| crystal | system | method | remark | result |
|---|---|---|---|---|
| clean Cu(111) | reaction [C6H5S]* + HfCl4 → Cl* + [C6H5S]HfCl3 at a full inhibitor layer of benzenethiol (bound by PhSH → C6H5S* + ½ H2; 5.4 per nm²), 1.48 nm² surface unit cell, gas-phase pressure of 10 Pa | transition-state theory on r2SCAN+rVV10 | not checked against measurements; from a constrained structure, not a true saddle; the top may be a constrained point on the way into the layer; with estimated vibrations | Arrhenius parameter Ea for the rate constant from the adsorbed state at 250 °C 1.45 eV; log10 of the first-order rate constant for reaction of the adsorbed species, in s⁻¹, at 250 °C -1.2; lg(k_rev/s⁻¹), T = 250 °C 5.7; log10 of the reaction probability per impingement at T = 250 °C -15.6 |
| amorphous WO3 with 4.1 OH/nm² (model of the native oxide on W) | reaction O-H* + Ru(PhEt)(Et-chd) → O-Ru(PhEt)(Et-chd·H)* (Ru(PhEt)(Et-chd) = (1-ethyl-1,4-cyclohexadiene)(ethylbenzene)ruthenium), 1.46 nm² surface unit cell, gas-phase pressure of 10 Pa | transition-state theory on HSE06-D3(BJ)//r2SCAN+rVV10 | r2SCAN+rVV10 missed its lab check on sticking probabilities; a higher saddle may lie on the way; a lower path may exist; an electron probably moves on adsorption; an upper limit; crowded by its periodic images; its electronic state is in doubt; one patch of a glass that a learned potential made; the adsorbed molecule is an ion; with estimated vibrations | log10 of the first-order rate constant for reaction of the adsorbed species, in s⁻¹, at 250 °C 0.0 |